Computed values

We ran r2SCAN+DMFT at 600 K with no U on the anions on NiMn2O4 [P4122] (double counting: following, bands: r2scan, kelvin: 600, wavelength: 633) (remark: with a gap that is probably too wide) and found that its Eg (paramagnetic, DMFT optics) is 2.3 eV, its reflectance at a wavelength of 633 nm from dynamical mean-field theory is 15 %, its α(633 nm) from DMFT is 0.0 per μm, its E(α = 5 μm⁻¹) in DMFT (insulator) is 2.6 eV and its solar-weighted absorptance of a 200 nm layer from dynamical mean-field theory is 16 %. When Mg4Al11Ge4BN20 [P1] is calculated with r²SCAN, the density is 3.81 g cm⁻³, the E_compound − E_competing phases is 59 meV/atom and the cohesive energy Ec is 5.30 eV atom⁻¹. When the (0001) surface of Ta4C3SCl [R3m] is calculated with r²SCAN, the surface energy γ is 0.07 J/m^2. We ran HSE06 with spin-orbit coupling where it matters on AuSbSe [Pca21] and found that its electron band mass is 0.28 m₀.